Simulation summary

## SrGeOS2 in P212121
DFT (r2SCAN) results
electron mass (along b): 0.44 m_e
electron mass (along c): 0.45 m_e
electron mass (along a): 0.55 m_e

## orthorhombic WRhIr4 in Cmmm
DFT (r2SCAN) results
energy of formation: -0.2 eV/atom

## tetragonal Sr2Au4In3Sn in P-4m2
DFT (r2SCAN) results
absorption of a small sphere in water (400 to 700 nm): 27 μm²/μm³
absorption of a small sphere in water (700 to 1350 nm): 4.0 μm²/μm³

## PuTiO3Cl in C2/m
DFT (r2SCAN) results
volume: 16 Å³/atom

## VH2 in I4/mmm
DFT (r2SCAN) results
interband ε2 (0.5 eV): 2.7
interband ε2 (0.75 eV): 3.0
interband ε2 (1 eV): 2.4
interband ε2 (1.25 eV): 5.6
interband ε2 (1.5 eV): 16
interband ε2 (2 eV): 21

## RbK3In2I6 in C2/m
r2SCAN+rVV10 results
field gradient Vzz (Rb): -0.40 ×10²¹ V/m²
field gradient's asymmetry (Rb): 0.59
quadrupole coupling size (Rb): 1.31 MHz
highest NQR line (Rb): 0.690 MHz
field gradient Vzz (In): -0.22 ×10²¹ V/m²
field gradient's asymmetry (In): 0.43

## TiAl3-type TaPd3
DFT (r2SCAN) results
elastic constant (C11): 307 GPa
elastic constant (C12): 210 GPa
elastic constant (C13): 178 GPa
elastic constant (C33): 335 GPa
elastic constant (C44): 119 GPa
elastic constant (C66): 128 GPa

## tetragonal CaZrBi in I4/mmm
r2SCAN+rVV10 results
volume: 28 Å³/atom

## tetragonal CaSnAs in P4/nmm
r2SCAN+rVV10 results
absorption of a small sphere in water (400 to 700 nm): 20 μm²/μm³
absorption of a small sphere in water (700 to 1350 nm): 9.2 μm²/μm³

## tetragonal Rh5Pt3 in P4/mmm
DFT (r2SCAN) results
bulk modulus: 269 GPa

## La2U2Se7 in Imm2
r2SCAN+rVV10 results
mean Bader basin volume (La): 21.0 Å³
mean Bader basin volume (U): 20.8 Å³
mean Bader basin volume (Se): 29.0 Å³

## orthorhombic K2AgZnCl5 in Cmc2_1
r2SCAN+rVV10 results
electron density of states mass: 0.48 m_e
effective density of conduction states at 300 K: 8.4e+18 per cm³
distance to the next conduction band: 0.57 eV
hole mass: 4.2 m_e
hole density of states mass: 6.6 m_e
effective density of valence states at 300 K: 4.2e+20 per cm³

## tetragonal CaPd3P in P4/nmm
DFT (r2SCAN) results
states at the Fermi level: 0.44 per eV per atom

## monoclinic MnPdRuO6 in C2/c
r2SCAN+U results
quadrupole coupling size (Ru): 28.5 MHz
highest NQR line (Ru): 7.85 MHz

## SrIrPdAl5 in Imm2
DFT (r2SCAN) results
field gradient Vzz (Sr): 7.24 ×10²¹ V/m²
field gradient's asymmetry (Sr): 0.18
quadrupole coupling size (Sr): 53.4 MHz
highest NQR line (Sr): 8.88 MHz
field gradient Vzz (Pd): 1.34 ×10²¹ V/m²
field gradient's asymmetry (Pd): 0.19

## tetragonal VRu2Pt in P4/mmm
DFT (r2SCAN) results
mean Bader charge (V): 1.28 e
mean Bader charge (Ru): -0.17 e
mean Bader charge (Pt): -0.94 e